DFT-r2SCAN predicts that CaBiAsO6 (P312) has an atomic volume of 13 Å3/atom.

r²SCAN+D3(BJ) gives In2Ga2AlP5 (Imm2) an atomic volume of 22 Å3/atom.

DFT-PBEsol gives Pt5Rh (C2/m) an atomic volume of 15 Å3/atom.

rVV10 predicts that NbSTe (P3m1) has an atomic volume of 24 Å3/atom.

vdW-DF2 gives ZrPtCoAl (F-43m) (remark: not the ground state) an atomic volume of 17 Å3/atom.

DFT-r2SCAN gives Au3Na2KP2 (R-3m) an atomic volume of 23 Å3/atom.

DFT-HSE06 gives AuAgPt2Zr8 (I4/mmm) an atomic volume of 21 Å3/atom.

HISS+SOC gives Pt2Cu2AsPS4 (Cm) (at 4 GPa) an atomic volume of 16 Å3/atom.